Compound & Space group & System & Method & Remark & Result \\
\hline
ordered AlSb0.125As0.875 & No. 216 & nickel in an interstitial position, an ordered alloy & G0W0 from r2SCAN + r2SCAN relaxation energies & a lower state may be missing; less sure for a partly filled d or f shell; not converged with the cell's size; not checked against measurements & transition level above valence band (+1/0) 0.60 eV \\
H2O2* → 2 OH* on O-precovered Rh(111) (11.9 O/nm²) & - & 1.01 nm² cell & rev-vdW-DF2 & this method missed its lab check on clean surfaces' barriers; the clean surface's value is doubtful & energy of the transition state less that on the clean surface, both relative to the gas 0.37 eV \\
overlayer of Al2O3 on (001)-oriented InP terminated by indium atoms & - & In atom (bonded to 1 O at 2.07 Å and 2 P at 2.46 to 2.55 Å; 0.0 Å from the defect's centre; 0.9 Å into the InP from the interface) at an In dangling bond (backed by two P and one O) (charge +1; 0.9 Å into the InP from the interface) in a stack & PBEsol ΔSCF on HSE06 geometries & atoms' shifts narrowly missed their lab check; one small model of the interface; includes a wider rearrangement of the stack & core-level In 3d binding-energy shift (relative to the same atom without the defect) 0.79 eV; initial-state part of the In 3d shift (relative to the same atom without the defect) 0.99 eV; final-state (screening) part of the In 3d shift (relative to the same atom without the defect) -0.20 eV \\
diffusion of the Ti self-interstitial along the coincidence interface of C54 TiSi2(001) with Si-terminated 3C-SiC(111) & - & matched at 3:7 surface cells, rotated by 10.7°, SiC strained by 1.6% and 1%, with a the shortest axis and c the longest & RPBE & the same calculation in r2SCAN missed its lab check; an idealized interface & segregation energy from the same defect in bulk TiSi2 (negative if bound) -1.97 eV \\
Ge atom occupying an Ru site in amorphous Ru37Ta37N26 & - & mean over sites & RPBE on r2SCAN geometries & not checked against measurements; a learned potential made the glass; some hops end in hardly any well; some hops differ from the host atom's; only 1 site gave a value; sites were chosen for an easy hop of the host's atom & activation energy of the vacancy hop relative to Ru's own (barrier difference less binding) -0.70 eV \\
HfO2:Y (Pca2₁, 12.5% cation-site substitution, 3.12% of O sites vacant for charge balance) & - & (001) film at +2% biaxial strain, one quasi-random Hf28Y4O62 cell, lowest unconstrained path found for polarization reversal in 32 formula units & r2SCAN+rVV10 & not checked against measurements & switching barrier 36.1 meV per formula unit \\
bare monoclinic ZrO2(-111) & - & ordered monolayer of the carboxylic acid C12H22O2 (R-COOH → RCOO* + H*, R = undec-10-enyl, H* on a surface anion), 2.25 molecules per nm², 1 per cell & rev-vdW-DF2 & this kind of calculation missed its lab check & monolayer thickness (from the uncoated surface's top atom to the molecules', not counting H) 6.8 Å \\
MgO & Fm-3m & interstitial H, net spin 0 μB at charge +1 and 1 μB at charge 0 & DD-r2SCAN + one-dimensional multiphonon theory with HSE06 coupling & one charge is never the lowest (negative U); one vibration describes it poorly; from an extrapolated curve; other routes probably dominate; such values missed their lab check badly, and real capture can be far faster & direct multiphonon capture cross-section at 300 K (electron capture at charge +1) 2.8e-15 cm² \\
a-Al2O3/a-InGaZnO4 stack & - & Al atom (bonded to 4 O at 1.76 to 1.83 Å; 2.7 Å from the defect's centre; 1.7 Å into the amorphous Al2O3 from the interface) at an O vacancy with added N (charge +4; spin moment 1 μB; 0.4 Å into the amorphous Al2O3 from the interface) in a stack & PBEsol ΔSCF on HSE06 geometries & atoms' shifts narrowly missed their lab check; one small model of the interface; the mean of any spin-split line; includes a wider rearrangement of the stack; an unsure alignment; atoms move off their sites; the passivant doesn't stay bonded at the defect; the frozen core made Al's shifts 12% off in test molecules & core-level Al 2p binding-energy shift (relative to the mean line inside the amorphous Al2O3 without the defect) 1.67 eV \\
diamond cubic silicon & - & cobalt in an interstitial position neighboring substitutional zinc, net spin 0 μB at charge +1 and 1 μB at charge 0 & HSE & may be a broken-symmetry spin state; the spin is unsure; such energies were too low in their lab check & vertical emission energy if radiative (electron capture at charge +1) 0.95 eV; vertical photoionization energy (hole release from charge +1) 0.19 eV \\
titanium nitride (TiN) & No. 225 & phosphorus interstitial migration, at rest P takes a site of N and pushes that atom out, under 1 bar each of PH3 and H2, as if the solution stayed dilute and no compound formed & r2SCAN+rVV10 + harmonic transition-state theory on rescaled r2SCAN geometries and vibrations & not checked against measurements; the small cell strains the interstitial, raising its energy; the small cell strains the saddle, raising its energy; a lower path may have been missed & log10 of the permeability in atoms/(m s) (100 °C) -113.4; log10 of the permeability in atoms/(m s) (400 °C) -52.4; log10 of the permeability in atoms/(m s) (800 °C) -24.0 \\
VN & P-6m2 & In migration by the vacancy mechanism, starting from In on N's site and a vacancy of N, whose lowest pair has In moved to V's site, rich limits set by the pure elements or spontaneous vacancies, ignoring other compounds & RPBE on r2SCAN geometries & the same calculation in r2SCAN missed its lab check; a structure wasn't relaxed in its final electronic state; an upper bound; diffusion in real samples may be far faster & activation energy of diffusion with equilibrium vacancies (V-rich) 3.27 eV; activation energy of diffusion with equilibrium vacancies (N-rich) 5.21 eV \\
TiO2 (rutile, P4₂/mnm, clean (110) surface) & - & etch step *TiCl + HCl(g) → *TiCl-Cl + H (on 1 O) (HCl splitting its H-Cl bond; once the site has reacted with 1 HCl), 1.15 nm² cell & ωB97M-V//r2SCAN+rVV10 & not checked against measurements; other bonds change too; sensitive to the slab's thickness & reaction energy (from the separated reactants to the product) -1.31 eV \\
wurtzite gallium nitride & No. 186 & iron-for-gallium substitution neighboring an aluminum-for-gallium substitution, net spin 5 μB at charge 0 and 4 μB at charge -1 & HISS & this method missed its lab check & transition level above valence band (0/-1) 2.74 eV; transition level below conduction band (0/-1) 1.32 eV \\
gas-phase dissociative electron attachment e⁻ + InMe3(NHMe2) → InMe2(NHMe2) + CH3⁻ & - & - & CCSD(T)//ωB97X-D3(BJ) & not checked against measurements & thermochemical threshold energy at 0 K 2.81 eV \\
Ti5Si3 & P63/mcm & Mn5Si3-type structure, in shear on (01-10) along [0001], other stresses relaxed & r²SCAN & - & distance between the Ti-Si neighbours that the load stretches most (at 28% shear strain) 3.337 Å \\